First-principles data

With PBEsol+DMFT, we obtain for tetragonal MoO2 (applied [110]–[001] shear of +2.4%) a theoretical energy band gap of 0.0 eV. With HSE06, we obtain for NaRuF6 (P312) a theoretical energy band gap of 3.7 eV. With AM05, we obtain for rhombohedral Nb2Cr3Mo (#166) (biaxial ε_∥ = +1%, (0001) plane) a theoretical energy band gap of 0.0 eV. With LDA, we obtain for Pd10CdIn (C2/m) a theoretical energy band gap of 0.0 eV. Calculations on LiNbO3-type ZnTiO3 (#161) (biaxial ε_∥ = -1.5%, (0001) plane) with HSE06 yield a theoretical energy band gap of 4.5 eV. As measured, unstrained ZnTiO3 (R-3) has a band gap of 3.06 eV. Calculations on rhombohedral CsAcTeSe (#160) with HSE06 yield a theoretical energy band gap of 2.8 eV. Calculations on hexagonal WNb3C4 (#187) with HSE06 yield a theoretical energy band gap of 0.0 eV. With HSE06, we obtain for delafossite InCuO2 (#166) a theoretical energy band gap of 1.7 eV. With HSE12, we obtain for GeSiC (Imm2) (remark: doubtful) a theoretical energy band gap of 0.6 eV. With optB88-vdW, we obtain for rhombohedral CsK2InCl6 (#146) a theoretical energy band gap of 3.7 eV. Calculations on tetragonal BaBe2Sb2 (#139) with PBEsol yield a theoretical energy band gap of 0.0 eV. With BLYP, we obtain for cubic AuPdSb (#198) a theoretical energy band gap of 0.0 eV. Calculations on Zr2N (I41/amd) (+1.5% biaxial strain in the (001) plane) with HSEsol yield a theoretical energy band gap of 0.0 eV. With TASK, we obtain for monoclinic BeCdSe2 (#8) (biaxial ε_∥ = -1.5%, (010) plane) a theoretical energy band gap of 3.1 eV. Calculations on tetragonal Cs4TlCl5 (#79) with TASK yield a theoretical energy band gap of 6.3 eV. Calculations on monoclinic CsH2N (#8) with HSE12 yield a theoretical energy band gap of 3.5 eV.